{"formula": "amorphous InGaZnO4", "case": "O atom (bonded to 3 In and 1 Zn; 2.94 Å from the defect) at an O vacancy (charge 0; the missing O was bonded to 1 In, 1 Ga and 2 Zn; nearest metals In at 1.7 Å, Ga at 1.7 Å, Zn at 2.4 Å, Zn at 2.8 Å and In at 3.6 Å)", "xc": "HSE06 on r2SCAN geometries", "remark": "such values missed their lab check; a learned potential made the glass", "¹⁷O C_Q [MHz]": -1.32}